DFT results

Q: What does ωB97M-V with measured sublimation enthalpies give for the reaction MoF5(g) + 5/4 CH3OH(g) → Mo(s) + 5/4 CO(g) + 5 HF(g) (remark: this method missed its lab check)?
A: The reaction enthalpy at 298 K is 0.66 eV.

Q: What does ωB97M(2) with measured sublimation enthalpies give for the reaction Ir(acac)3(g) + 9/2 CH3CH(CH3)OH(g) → Ir(s) + 9/2 CH3C(CH3)O(g) + 6 CH3CHO(g) + 3/2 C2H4(g) (acac: acetylacetonate) (remark: the same calculation in ωB97M-V missed its lab check)?
A: The reaction enthalpy at 298 K is 4.77 eV.